First-principles data

ordered Cd₀.₄Zn₀.₆Te [I-4m2] by DFT-PBEsol => lattice constant a 4.399 Å, lattice constant c 31.36 Å